DFT results

Formula & Space group & System & Method & Result \\
\hline
titanium vanadium indium carbide (TiVInC) & P-3m1 & - & DFT (PBEsol) & density of states within about 0.2 eV of the Fermi level 0.536 states/eV per atom; shear modulus (Hill average) 105.4 GPa; Young's modulus (Hill average) 254.6 GPa; elastic constant C11 284.0 GPa; elastic constant C12 47.79 GPa; elastic constant C13 93.84 GPa \\
Mg-Co-Ga compound Mg2Co3Ga & R-3m & biaxially strained by -1% in the (0001) plane & PBEsol+SOC & density of states within about 0.2 eV of the Fermi level 0.848 states/eV per atom; largest spin moment on one atom 1.307 μB; largest orbital moment on one atom, in size 0.084 μB \\
Cu-Al compound Cu3Al & P63/mmc & - & LAK & density of states within about 0.2 eV of the Fermi level 0.288 states/eV per atom \\
scandium tantalum vanadium oxide (Sc6TaVO2) & Fm-3m & - & DFT (r2SCAN) & density of states within about 0.2 eV of the Fermi level 0.873 states/eV per atom; spin polarisation near the Fermi level -30.10 %; largest spin moment on one atom 2.999 μB \\
strontium calcium bromide (SrCaBr2) & R-3m & -1.5% uniaxial deformation along [1-100] & BLYP & density of states within about 0.2 eV of the Fermi level 0.526 states/eV per atom; mean Fermi velocity 3.296 10⁵ m/s; energy relative to the unstrained cell 0.534 meV/atom; uniaxial stress, positive in tension -0.241 GPa \\
hafnium zirconium molybdenum nitride (HfZr2MoN4) & P2/m & - & DFT (r2SCAN) & density of states within about 0.2 eV of the Fermi level 0.271 states/eV per atom \\
W-Fe compound W3Fe5 & P4/mmm & - & hybrid DFT (HSE06) & density of states within about 0.2 eV of the Fermi level 0.286 states/eV per atom; spin polarisation near the Fermi level 21.70 %; largest spin moment on one atom 2.923 μB \\
Au-Ag-In compound Au4AgIn & C2/m & +1.6% axial strain along [001] at fixed cross-section & vdW-DF3-opt1 & density of states within about 0.2 eV of the Fermi level 0.325 states/eV per atom \\